We ran PBEsol on Mn3N (P6322) (remark: not the ground state) and found that its DOS within ~0.2 eV of E_F is 1.262 states/eV per atom, its spin polarization near E_F is 17.67 % and its largest atomic spin magnetic moment is 0.781 μ_B. We ran OFR2 on NiAuIn (Imma) and found that its DOS within ~0.2 eV of E_F is 0.467 states/eV per atom. When AlCaSi (Cmcm) is calculated with PBEsol, the DOS within ~0.2 eV of E_F is 0.459 states/eV per atom, the G_VRH is 42.66 GPa, the polycrystalline Young's modulus (Hill) is 105.1 GPa, the Drude ħω_p (rms average over x, y and z) is 4.542 eV, the directionally averaged resistivity–mean free path product is 15.07 10⁻¹⁶ Ω m² and the VRH Poisson's ratio is 0.232. We ran MS0 on Hf2WNi (P4/mmm) and found that its DOS within ~0.2 eV of E_F is 0.798 states/eV per atom and its mean magnitude of the group velocity on the Fermi surface is 4.134 10⁵ m/s. When ZnPt₂Ir (P4/mmm) is calculated with r2SCAN, the DOS within ~0.2 eV of E_F is 0.699 states/eV per atom, the mean magnitude of the group velocity on the Fermi surface is 4.889 10⁵ m/s, the Drude ħω_p (rms average over x, y and z) is 6.512 eV, the Drude plasma frequency for light polarized in the basal plane is 6.513 eV, the ħω_p,c is 6.508 eV and the directionally averaged resistivity–mean free path product is 7.323 10⁻¹⁶ Ω m². When InRhIrTi (I-4m2) is calculated with LDA, the DOS within ~0.2 eV of E_F is 0.302 states/eV per atom and the mean magnitude of the group velocity on the Fermi surface is 6.335 10⁵ m/s. When FeLu₂KSe₆ (R-3) is calculated with SOGGA, the DOS within ~0.2 eV of E_F is 0.673 states/eV per atom, the spin polarization near E_F is -26.76 % and the largest atomic spin magnetic moment is 2.475 μ_B. We ran WC on InCdWF₆ (P312) (remark: doubtful: a missing or small moment may come from starting with too little spin, or none) and found that its DOS within ~0.2 eV of E_F is 1.433 states/eV per atom. We ran LDA (VWN) on InAgAu₂ (I-4m2) and found that its DOS within ~0.2 eV of E_F is 0.293 states/eV per atom and its mean magnitude of the group velocity on the Fermi surface is 10.73 10⁵ m/s. We ran LDA on AuNiTaTi (P4mm) and found that its DOS within ~0.2 eV of E_F is 0.505 states/eV per atom and its mean magnitude of the group velocity on the Fermi surface is 4.404 10⁵ m/s. When Zn₂RuY₃ (P4/mmm) is calculated with BEEF-vdW, the DOS within ~0.2 eV of E_F is 0.832 states/eV per atom, the G_VRH is 35.12 GPa, the polycrystalline Young's modulus (Hill) is 90.71 GPa, the elastic stiffness coefficient c11 is 121.1 GPa, the elastic stiffness coefficient c12 is 55.17 GPa and the elastic stiffness coefficient c13 is 52.65 GPa. When PbGe₃Si (Imm2) (keeping the SnGe₃Si lattice) is calculated with r²SCAN+rVV10, the DOS within ~0.2 eV of E_F is 0.048 states/eV per atom. We ran r²SCAN+SOC on Nb₂Hf₂CN₃ (P4/mmm) and found that its DOS within ~0.2 eV of E_F is 0.398 states/eV per atom. We ran LDA on MnAl (manganese aluminum) (Pm-3m) (under biaxial strain of +1.6% in the (110) plane, other dimensions fixed) and found that its DOS within ~0.2 eV of E_F is 1.097 states/eV per atom, its mean magnitude of the group velocity on the Fermi surface is 2.587 10⁵ m/s, its spin polarization near E_F is -82.67 %, its largest atomic spin magnetic moment is 1.792 μ_B, its strain energy E_s is 7.696 meV atom⁻¹ and its ⟨σ_∥⟩ (tension positive) is 6.162 GPa. As measured, unstrained MnAl (τ, P4/mmm) has an ordered moment of 1.94 μB (for Mn). We ran HSE06 on SnZnSe (P3m1) and found that its DOS within ~0.2 eV of E_F is 0.307 states/eV per atom, its mean magnitude of the group velocity on the Fermi surface is 8.980 10⁵ m/s, its G_VRH is 22.86 GPa, its polycrystalline Young's modulus (Hill) is 59.69 GPa, its elastic stiffness coefficient c11 is 82.32 GPa and its elastic stiffness coefficient c12 is 24.73 GPa. When Cu₂Pd (C2/m) (+2.4% [100] uniaxial strain) is calculated with PBEsol, the DOS within ~0.2 eV of E_F is 0.380 states/eV per atom, the strain energy E_s is 2.498 meV atom⁻¹ and the uniaxial normal stress (compression negative) is 2.592 GPa. We ran r2SCAN on Pb3Ge5 (Pmm2) (on the lattice of Sn3Ge5) and found that its DOS within ~0.2 eV of E_F is 0.128 states/eV per atom. We ran PBEsol on NiRuLa (Imma) and found that its DOS within ~0.2 eV of E_F is 0.768 states/eV per atom, its G_VRH is 35.51 GPa, its polycrystalline Young's modulus (Hill) is 98.13 GPa, its Drude ħω_p (rms average over x, y and z) is 3.683 eV, its directionally averaged resistivity–mean free path product is 12.71 10⁻¹⁶ Ω m² and its VRH Poisson's ratio is 0.382. We ran OFR2 on Ag₃Sc₂Mg₂ (R-3m) and found that its DOS within ~0.2 eV of E_F is 0.534 states/eV per atom. We ran HSEsol on BaMgZn2 (Amm2) and found that its DOS within ~0.2 eV of E_F is 0.468 states/eV per atom and its mean magnitude of the group velocity on the Fermi surface is 6.147 10⁵ m/s. When Ni₂Mo (C2/c) is calculated with PBEsol, the DOS within ~0.2 eV of E_F is 0.812 states/eV per atom, the G_VRH is 85.90 GPa, the polycrystalline Young's modulus (Hill) is 231.9 GPa, the Drude ħω_p (rms average over x, y and z) is 3.894 eV, the directionally averaged resistivity–mean free path product is 10.72 10⁻¹⁶ Ω m² and the VRH Poisson's ratio is 0.350. When SbAl₃As₄ (P3m1) is calculated with SOGGA, the DOS within ~0.2 eV of E_F is 0.246 states/eV per atom. When Al₃Li₂NiY₃ (P-62m) (keeping the Y₃NiZn₂Al₃ lattice) is calculated with r2SCAN (remark: doubtful: a missing or small moment may come from starting with too little spin, or none), the DOS within ~0.2 eV of E_F is 0.874 states/eV per atom. When AlCuNiTi (F-43m) (at 8 GPa) is calculated with PBEsol, the DOS within ~0.2 eV of E_F is 0.487 states/eV per atom and the mean magnitude of the group velocity on the Fermi surface is 3.206 10⁵ m/s.